We ran transition-state theory on r2SCAN+rVV10 (no better than guessing on published processes) on the initial uptake of B2H6 with no inhibitor on bare Si(100), with buckled dimers (p(2×2)) versus amorphous HfO2 with 6.7 OH per nm² (precursor at 10 Pa) (remark: this method missed its lab check on sticking probabilities; first steps on ideal surfaces, not a film's selectivity; one patch of a glass that a learned potential made; this approach missed its lab check on selectivity; uptake on HfO2 may be too low; uptake on bare Si may be too low) and found that its log10 of the uptake rate on bare Si over that on HfO2 (400 °C) is 3.6.